Calculated properties

Ba2TiNbO6 (No. 123), external pressure of 5 GPa by GGA-PBEsol -> density of states within about 0.2 eV of the Fermi level 0.190 states/eV per atom
FePdNi (No. 44), uniaxial strain ε = -1% along [010] by GGA-PBEsol -> density of states within about 0.2 eV of the Fermi level 0.720 states/eV per atom, mean Fermi velocity 3.727 10⁵ m/s, spin polarisation near the Fermi level -56.70 %, largest spin moment on one atom 2.858 μB, energy relative to the unstrained cell 0.337 meV/atom, uniaxial stress, positive in tension -0.835 GPa